Computed values

With r2SCAN on HSE06 geometries, we obtain for N on O's site next to interstitial H in HfO2 (Pca21) (charge -1, spin 1/2, on the O site with 3 Hf at a mean 2.10 Å, about C1 symmetry) (remark: this charge is never the stable one; the electron may be partly the host's own) a net unpaired spin on all hydrogen atoms combined of 0.01 electrons, a net unpaired spin on all hafnium atoms combined of 0.64 electrons, a net unpaired spin on all nitrogen atoms combined of 0.00 electrons and a net unpaired spin on all oxygen atoms combined of 0.35 electrons.